Computed values

compound	space group	system	method	remark	quadrupole coupling eQVzz/h of ²⁷Al [MHz]	net spin on the atom (in its Voronoi cell) [electrons]
α-alumina	R-3c	Sb substitutional on Al, charge +1, spin 1/2, about C3 symmetry, nucleus: Al with 6 O at 1.83 to 2.00 Å, 3.47 Å from the atom with the most spin, mean of 3 alike	r2SCAN on HSE06 geometries	this charge is never the stable one	-3.24	0.000
w-aluminum nitride	-	N self-interstitial, charge +1, spin 1, about Cs symmetry, nucleus: Al with 4 N at 1.85 to 1.92 Å, 1.92 Å from the atom with the most spin	PBEsol on HSE06 geometries	-	14.0	0.039